First-principles data

[PBEsol] rhombohedral Cs5CuSb2 (R-3m, rhombohedral), (11-20) surface plane, film thickness 9.5 Å: electron affinity (EA) = 1.99 eV
[r2SCAN] RaCoO6At (P312), (11-20) surface, 10.4 Å film: electron affinity (EA) = 5.18 eV
[HSE06+D3(BJ)] MgZn2O3, (10-10) slab, thickness ≈ 10 Å, indexed as {211} in the underlying cubic cell: electron affinity (EA) = 4.95 eV
[HSE06] Hf3PtS8, two-dimensional (2D) nanosheet: electron affinity (EA) = 4.80 eV
[HISS] orthorhombic Ga5NPAs3 (Imm2, orthorhombic), (010) surface plane, film thickness 7.6 Å: electron affinity (EA) = 4.23 eV
[r2SCAN] scheelite-type RbO4I, (100) surface plane, film thickness 9.0 Å: electron affinity (EA) = 4.81 eV
[HSE03] Cs2RhF4Cl2 (I4/mmm), (100) surface, 6.9 Å film: electron affinity (EA) = 5.42 eV
[r2SCAN] tetragonal LaVO4 (I41/a, tetragonal), (001) surface plane, film thickness 8.9 Å: electron affinity (EA) = 3.75 eV
[PBEsol+D3] tetragonal Mg2HgZn2Se5 (I-4m2, tetragonal), (100) surface plane, film thickness 8.3 Å: electron affinity (EA) = 3.90 eV
[HSE06] orthorhombic ZnO (Pnma, orthorhombic), (001) surface plane, film thickness 13.0 Å: electron affinity (EA) = 3.66 eV [experiment: ZnO (P63mc): electron affinity 4.2 eV]
[HSE06] Ca4N2BrI (R-3m), (11-20) surface, 5.6 Å film: electron affinity (EA) = 2.19 eV
[HSE06] In4GaAs3Sb2 (R3m), (11-20) surface, 6.6 Å film: electron affinity (EA) = 4.30 eV
[LDA+U] CdI2-type CoBr2, two-dimensional (2D) nanosheet, 4-layer: electron affinity (EA) = 4.84 eV
[HSE06] Zn2AlNO2 (Cmc21), (100) surface, 4.7 Å film: electron affinity (EA) = 2.69 eV
[PBEsol] KAlS2 (C2/c), (001) surface, 7.6 Å film: electron affinity (EA) = 2.68 eV
[PBEsol] RbNaTlBi, (11-20) slab, about 11 Å thick, orientation given in the ordered crystal's axes, with lithium in place of the outermost sodium: electron affinity (EA) = 2.46 eV
[r2SCAN+rVV10] trigonal MgZn3Te4 (P3m1, trigonal), (11-20) surface plane, film thickness 10.8 Å: electron affinity (EA) = 3.23 eV
[rSCAN] InGeTe3, two-dimensional (2D) nanosheet: electron affinity (EA) = 4.36 eV
[PBEsol] Mg3SnSe4 (I-42m), (100) surface, 15.4 Å film: electron affinity (EA) = 5.29 eV
[r2SCAN] trigonal PdAs2O6 (P-31m, trigonal), (11-20) surface plane, film thickness 7.3 Å: electron affinity (EA) = 6.41 eV
[HSE06+D3] tetragonal BiOBr (P4/nmm), sheet, 2 layers: electron affinity (EA) = 4.58 eV
[r2SCAN+D3(BJ)] Hf2Zr3Se10 (C2/m), sheet, 2 layers: electron affinity (EA) = 5.13 eV
[r2SCAN+D3(BJ)] monoclinic SbSeCl (P21/m, monoclinic), two-dimensional (2D) nanosheet, 1L (remark: doubtful: it relaxed to a cell whose proportions differ from the given one's by over 8%): electron affinity (EA) = 5.36 eV
[LAK] MgS2 (Pa-3), (001) surface, 15.2 Å film: electron affinity (EA) = 2.85 eV